DFT results

Calculations on Ir on Hf's site in HfO2 in P42/nmc with HSE06 (remark: spin-orbit coupling matters here, and is left out; less sure for a partly filled d or f shell; an unsure finite-size correction; the host's gap may be too narrow) yield an ε(+7/+6) − E_v of 0.65 eV and an E_c − ε(+7/+6) of 5.69 eV.

With ωB97M-V/SMD//B3LYP-D4, we obtain for the aqueous reaction of water with the SiO₂ model cluster Si(OH)₂F-OSi(OH)₃ that breaks the Si–O bond (4 further explicit waters, in pure water, associative path) (remark: this method missed its lab check; the change with temperature is unreliable) a Gibbs energy of activation at 80 °C taken as the largest increase from the reactants or any preceding minimum of 63.6 kJ/mol, a common logarithm of the transition-state theory (TST) rate per bond per second in pure water at 80 °C of 3.5, a Gibbs energy of activation at 160 °C taken as the largest increase from the reactants or any preceding minimum of 83.1 kJ/mol and a common logarithm of the transition-state theory (TST) rate per bond per second in pure water at 160 °C of 2.9.